When interstitial Ar in Ge4SeS3 (space group P-1) (an ordered alloy) is calculated with HSE (remark: the guest may have taken a host atom's site; this charge state isn't settled), the distance from the Ar atom to its nearest neighbour, Ge (charge 0) is 3.08 Å and the distance from the Ar atom to its nearest neighbour, Ge (charge -2) is 3.00 Å.